Computed values

Task: estimate the PBEsol, quasi-harmonic to first order result for Ta<sub>2</sub>Co<sub>6</sub>B (#225).
Answer: average linear thermal expansion coefficient at 300 K (PBEsol) 7.4 10⁻⁶/K, average α<sub>L</sub> (PBEsol, 300–1000 K) 8.1 10⁻⁶/K, PBEsol Grüneisen parameter γ at 300 K 1.81 and (∂P/∂T)_V at 300 K from PBEsol 6.04 MPa/K

Q: What does HSE06 hybrid DFT give for Ca4As2O9 (P-3c1)?
A: The κ<sub>ph</sub> at 300 K along the most thermally conductive direction, from the BTE at the HSE06 level is 2.69 W m⁻¹ K⁻¹.

Q: What does anisotropic Eliashberg theory in r2SCAN give for Cu<sub>5</sub>Ge (#155)?
A: The T<sub>c</sub> (anisotropic Eliashberg, r2SCAN, any SOC correction included) is 0.0 K.

Task: estimate the r2SCAN meta-GGA result for Sc<sub>4</sub>BS<sub>3</sub> (#166) (spin-orbit: if heavy).
Answer: logarithmic average phonon frequency ω<sub>log</sub> in r2SCAN, including any spin-orbit correction 22.7 meV, London magnetic penetration depth of the defect-free crystal (r2SCAN plus any SOC correction) 81 nm, r2SCAN superconducting coherence length in the clean limit, including any spin-orbit correction 14 nm, relative spread of the superconducting gap over the Fermi surface (r2SCAN, with any SOC correction) 46 % and λ⟨ω²⟩ (r2SCAN, with any SOC correction) 792 meV²

Task: estimate the Boltzmann equation in r2SCAN+rVV10 result for Mg<sub>2</sub>HgZn<sub>2</sub>Se<sub>5</sub> (#119).
Answer: wave-like tunneling fraction of the lattice thermal conductivity at 300 K from the Boltzmann transport equation with r2SCAN 4.48 %, ratio of κ<sub>L</sub> in the most conductive direction to that in the least conductive at 300 K (Boltzmann transport, r²SCAN) 3.19, worst-direction phonon thermal conductivity k<sub>ph</sub> at 300 K (Boltzmann transport, r2SCAN) 0.99 W m⁻¹ K⁻¹, average phonon broadening relative to mode frequency at 300 K from the BTE with the r2SCAN functional 2.52 % and κ<sub>l</sub>,avg (300 K, phonon BTE, r2SCAN) 2.42 W m⁻¹ K⁻¹

Q: What does r2SCAN meta-GGA give for BeSnAsP (Cc)?
A: The D<sub>calc</sub> is 4.61 g/cc, the energy relative to competing phases is 5 meV per atom and the E<sub>coh</sub> per atom is 3.60 eV per atom.

Task: estimate the r2SCAN meta-GGA result for Sc<sub>3</sub>AgO (#140) (remark: without scattering by electrons; metallic, and in good metals electrons carry most of the heat; the lattice part leaves out scattering by electrons, so may be too high).
Answer: lattice thermal conductivity along the a axis at 300 K from the Boltzmann transport equation with r2SCAN 4.31 W m⁻¹ K⁻¹, r2SCAN lattice thermal conductivity κ<sub>L</sub> in the b direction at 300 K from the phonon Boltzmann equation 4.31 W m⁻¹ K⁻¹, c-axis phonon thermal conductivity κ<sub>ph</sub> at T = 300 K (Boltzmann transport equation, r²SCAN meta-GGA) 5.09 W m⁻¹ K⁻¹, average LTC at 300 K excluding isotope scattering, from r2SCAN Boltzmann transport calculations 4.58 W m⁻¹ K⁻¹ and LTC in the direction of easiest heat flow at 300 K from the phonon Boltzmann equation at the r2SCAN level 5.09 W m⁻¹ K⁻¹

Q: What does linear response in r2SCAN give for Nb<sub>2</sub>Ru<sub>3</sub>Cd (#123)?
A: The λ<sub>ep</sub> (r2SCAN, with any SOC correction) is 0.18.

Task: estimate the HSE06, of the electrons alone, at long wavelengths result for CuTaO<sub>3</sub> (#167).
Answer: optical birefringence 0.013 and RI 2.427

Q: What does Boltzmann equation in r2SCAN+U give for SrZnCr(PO4)2 (P-1)?
A: The proportion of κ<sub>lat</sub> due to intermode phonon tunnelling at 300 K (Boltzmann transport, r²SCAN+U) is 21.44 % and the r2SCAN+U BTE mode-averaged phonon linewidth normalized by frequency at 300 K is 3.09 %.

Task: estimate the r2SCAN meta-GGA result for Ni<sub>2</sub>FeSbO<sub>6</sub> (#146).
Answer: average sound velocity v<sub>m</sub> 4.20 km s⁻¹, max. P-wave velocity V<sub>P</sub> over all directions 7.29 km s⁻¹, lowest elastic wave velocity along any direction 3.67 km s⁻¹, polycrystalline acoustic impedance 44.5 MRayl and amorphous limit of the lattice thermal conductivity at 300 K from the Cahill model 1.35 W m⁻¹ K⁻¹

Task: estimate the G0W0 from r2SCAN result for orthorhombic CaHfO<sub>3</sub> (#62).
Answer: p-type Fermi surface complexity factor N<sub>v</sub>*K* from G0W0 1.4, m<sub>h</sub>* (G0W0, lightest direction) 0.78 m0, maximum directional hole effective mass (G₀W₀) 3.73 m0, assured hole complexity factor (G0W0) 1.4 and assured G0W0 hole DOS effective mass 1.87 m0